Simulation summary

[PBE+D3(BJ)] orthorhombic ordered TlGaPSb0.5As0.5 (Pmm2) (remark: doubtful: it includes the strain energy of another functional's geometry): formation energy from the elements = 0.01 eV/atom
[DFT-PBE] PbSrSn2O6 (Fm-3m): formation energy from the elements = -1.75 eV/atom
[PET-OMat-S (machine-learned potential)] monoclinic Sn2PbSiGe4 (Pm): formation energy from the elements = 0.14 eV/atom
[PW91] rhombohedral Li2NbBiO6 (R3) (remark: doubtful: it includes the strain energy of another functional's geometry): formation energy from the elements = -1.82 eV/atom